Simulation summary

Within hybrid DFT (HSE06), Bi$_2$RbCs$_2$Br$_9$ (P321) is found to have a calculated bandgap of 3.23 eV.

Co$_2$Ge$_3$O$_8$ (C2/m) was studied in hybrid DFT (HSE06), where its calculated bandgap equals 3.74 eV.

GaNi$_5$As (P4/mmm) was studied in hybrid DFT (HSE06), where its calculated bandgap equals 0.00 eV.

Within hybrid DFT (HSE06), Fe$_2$O$_5$Te (P2$_1$/c) is found to have a calculated bandgap of 3.41 eV.

Within hybrid DFT (HSE06), Cu$_2$LaBaO$_5$ (P4/mmm) is found to have a calculated bandgap of 1.07 eV.

Within hybrid DFT (HSE06), TcEuSrH$_6$ (F$\bar{4}$3m) is found to have a calculated bandgap of 1.18 eV.

Tutton's salt Rb$_2$Fe(SO$_4$)$_2$·6H$_2$O was studied in hybrid DFT (HSE06), where its calculated bandgap equals 4.29 eV.

Within r2SCAN+rVV10, SbS$_{24}$Cl$_3$ (R3m) is found to have a calculated bandgap of 2.44 eV.

Sr2GdBiO6 (P21/c) was studied in hybrid DFT (HSE06), where its calculated bandgap equals 3.59 eV.

Ti$_2$Li$_3$Na$_3$F$_{12}$ (P$\bar{1}$) was studied in r2SCAN+U, where its calculated bandgap equals 2.05 eV.

Within hybrid DFT (HSE06), Zn$_2$AgCa$_2$P$_3$ (P6$_3$/mmc) is found to have a calculated bandgap of 0.31 eV.

Within hybrid DFT (HSE06), AgHfO$_5$P (C2/c) is found to have a calculated bandgap of 4.62 eV.

Within hybrid DFT (HSE06), NiTaSe$_3$ (Ama2) is found to have a calculated bandgap of 0.00 eV.

Within hybrid DFT (HSE06), TaRb$_3$TeSe$_3$ (R3m) is found to have a calculated bandgap of 2.87 eV.

Within DFT (r2SCAN), MnMg$_2$SrH$_8$ (P$\bar{3}$m1) is found to have a calculated bandgap of 0.73 eV.

GdNaFr$_2$I$_6$ (Fm$\bar{3}$m) was studied in r2SCAN+rVV10, where its calculated bandgap equals 2.65 eV.

Within hybrid DFT (HSE06), Mn$_2$Na$_2$As$_2$O (I4/mmm) is found to have a calculated bandgap of 0.00 eV.

GeTeSe (C2/m) was studied in hybrid DFT (HSE06), where its calculated bandgap equals 0.00 eV.

AmAgFr$_2$Cl$_6$ (Fm$\bar{3}$m) was studied in r2SCAN+rVV10, where its calculated bandgap equals 0.41 eV.

RhTl$_2$Cl$_6$ (R$\bar{3}$) was studied in hybrid DFT (HSE06), where its calculated bandgap equals 0.00 eV.

Ti3Pd4In (Pmma) was studied in DFT (r2SCAN), where its calculated bandgap equals 0.00 eV.

FeGdBa$_2$O$_6$ (Fm$\bar{3}$m) was studied in r2SCAN+U, where its calculated bandgap equals 0.85 eV.

Within hybrid DFT (HSE06), NpHTeI (R3m) is found to have a calculated bandgap of 0.52 eV.

Within hybrid DFT (HSE06), LuFePoO6 (P-31c) is found to have a calculated bandgap of 2.71 eV.

Within hybrid DFT (HSE06), Ti$_3$LaBa$_2$O$_9$ (Cmmm) is found to have a calculated bandgap of 0.00 eV.

Within DFT (r2SCAN), PtSr$_3$KO$_6$ (R$\bar{3}$c) is found to have a calculated bandgap of 0.00 eV.

Within hybrid DFT (HSE06), MnCaSr$_2$O$_6$ (Pm) is found to have a calculated bandgap of 0.27 eV.

Within hybrid DFT (HSE06), SmPmRb$_2$Te$_4$ (P2/m) (remark: 4f levels left out) is found to have a calculated bandgap of 1.90 eV.

NiPt (I4/mmm) was studied in hybrid DFT (HSE06), where its calculated bandgap equals 0.00 eV. Experimentally, Pt0.5Ni0.5 (alloy, disordered fcc, Fm-3m) has a band gap of 0 eV (a metal, no gap).

Within hybrid DFT (HSE06), ZnCu$_2$SiTe$_2$Se$_2$ (C2) is found to have a calculated bandgap of 1.36 eV.

Within hybrid DFT (HSE06), CrHgRbF$_6$ (P312) is found to have a calculated bandgap of 4.11 eV.

Within hybrid DFT (HSE06), Rh$_2$NiMg (I$\bar{4}$m2) is found to have a calculated bandgap of 0.00 eV.